formula	system	theory	remark	quadrupole coupling C_Q of ¹⁷O [MHz]	field-gradient asymmetry η
low-density non-crystalline InGaZnO4 (mass density 5.53 g/cm³)	O atom (neighbours Zn at 1.90 Å (which has 4 O), Zn at 1.96 Å (4 O), Zn at 1.98 Å (4 O), Zn at 2.05 Å (5 O); 2.6 Å from the defect) at interstitial H (charge -1; as H on metal; nearest metals Zn at 1.6 Å, Zn at 1.7 Å, Zn at 2.5 Å, Zn at 2.9 Å and Zn at 3.1 Å)	LAK on r2SCAN geometries	such values missed their lab check; a learned potential made the glass; usually not the lowest form at this charge; includes a lasting rearrangement of the glass	2.29	0.47